Task: estimate the r2SCAN+rVV10 result for Ge(111), with one Cl on each top Ge atom, after adsorbing 1.6 O per nm² (1.25 nm² cell) (remark: a rebuilt layer, which a real surface needn't reach; from a provisional projection).
Answer: back-bond strength as mean ICOHP before modification, Ge–Ge bonds that stay intact at surface Ge bonding to 1 added O -5.25 eV and final-state average ICOHP of the unbroken back bonds to Ge of surface Ge atoms having 1 added O neighbors -5.30 eV

Task: estimate the r2SCAN+rVV10 result for initially bare rutile GeO2(110), after adsorbing 8.4 HBr per nm² (1.07 nm² cell) (remark: a rebuilt layer, which a real surface needn't reach; from a provisional projection; sensitive to the slab's thickness).
Answer: ICOHP_avg,before of retained O–Ge back bonds for surface O that ends up bonded to 1 added H -5.88 eV and mean ICOHP of the intact O–Ge back bonds after modification, for surface O bonded to 1 added H -4.99 eV